DFT results

Cu2GeTe3 in P1 by r2SCAN+rVV10 => E_form -0.09 eV per atom; vs measured: Cu2GeTe3 (phase not stated): formation enthalpy = -92 kJ/mol (298 K, EMF)
Ca₂H₂Te in I4/mmm by r²SCAN => energy above the convex hull 20 meV atom⁻¹, cohesive energy 3.38 eV per atom, ρ 3.68 g cm⁻³, formation energy per atom including spin-orbit coupling -1.150 eV per atom